Computed values

B-Nb2O5 in C2/c, Bi on Nb's site by hybrid DFT (HSE06) (remark: this charge state isn't settled) => distance from the Bi atom to its nearest neighbour, O (charge +2) 1.98 Å, displacement of the Bi atom from the lattice site (charge +2) 0.23 Å
tetragonal barium titanium oxide in P4mm, Bi_{Ti} center by DFT (r2SCAN) (remark: the perfect host is probably unstable at 0 K) => distance from the Bi atom to its nearest neighbour, O (charge +1) 2.06 Å, displacement of the Bi atom from the lattice site (charge +1) 0.12 Å, distance from the Bi atom to its nearest neighbour, O (charge -1) 2.21 Å, displacement of the Bi atom from the lattice site (charge -1) 0.08 Å